We ran HSE06 + spin-orbit coupling on the junction between InGaSb (31.25% In) and InAlSb (62.5% In), (001) orientation, at the in-plane lattice constant of InAs0.375Sb0.625 (remark: a layer has next to no gap) and found that its conduction-band offset (second layer minus the first layer) is 0.504 eV, its valence-band offset (first layer minus the second layer) is 0.226 eV, its theoretical energy gap of the first layer is 0.0412 eV and its theoretical energy gap of the second layer is 0.772 eV.
When a tetragonal Pd4Se(100)/ferroelectric orthorhombic ZrO2(210) junction, fit 2 is calculated with r2SCAN+rVV10, the smallest cross-interface atomic separation is 2.08 Å and the interface dipole (ID) is 0.344 eV.
When InNi on amorphous ZrO2 is calculated with r2SCAN with HSE06 band edges (remark: a learned potential made the glass; doubtful), the barrier height ΦBp is 3.81 eV.
We ran a dielectric-dependent hybrid + spin-orbit coupling on the junction between LaGa0.25Sc0.75O3 and PbHfO3, (001) orientation, at the in-plane lattice constant of PbHfO3 and found that its valence-band offset (first layer minus the second layer) is -0.811 eV, its theoretical energy gap of the first layer is 6.26 eV and its theoretical energy gap of the second layer is 3.48 eV.
When a hexagonal CdS(11-20)/tetragonal CuInS2(101) junction is calculated with r2SCAN+rVV10, the work of interfacial separation is 0.606 J/m2, the smallest cross-interface atomic separation is 2.52 Å and the interface dipole (ID) is -0.161 eV.
When a monoclinic TaTe2(20-1)/tetragonal Hf3Si2(110) junction is calculated with r2SCAN+rVV10, the work of interfacial separation is 2.44 J/m2, the smallest cross-interface atomic separation is 2.77 Å and the contact potential difference Φ(film) − Φ(substrate) is 0.732 eV.
We ran HSE06 + spin-orbit coupling on the junction between Si0.78125Ge0.125Sn0.09375 and SiGe (53.125% Ge), (001) orientation, at the in-plane lattice constant of Si0.78125Ge0.125Sn0.09375 and found that its conduction-band offset (second layer minus the first layer) is 0.161 eV, its valence-band offset (first layer minus the second layer) is -0.0661 eV, its theoretical energy gap of the first layer is 0.836 eV and its theoretical energy gap of the second layer is 0.931 eV.
When La3BiO6 [P2_1/m] is calculated with HSE06, the theoretical minimum direct band gap is 3.93 eV.
When a tetragonal Ni3P(110)/chalcopyrite MgGeAs2(001) Schottky contact is calculated with r2SCAN+rVV10 with HSE06 band edges (remark: this method failed a lab check: a barrier's change between two metals on one substrate), the barrier height ΦBn is 0.928 eV and the barrier height ΦBp is 0.585 eV.
When a NiGe/SiGe(001) Schottky junction is calculated with r²SCAN, the specific interfacial energy is 1.16 J/m2.
We ran r2SCAN+rVV10 on a trigonal Sm2O2S(0001)/cubic Si(111) junction, fit 2 and found that its smallest cross-interface atomic separation is 1.70 Å.
We ran r2SCAN+rVV10 on a fcc Al(110)/cubic SrTe(100) junction, fit 2 (remark: this method failed a lab check: work of separation) and found that its work of interfacial separation is 0.527 J/m2.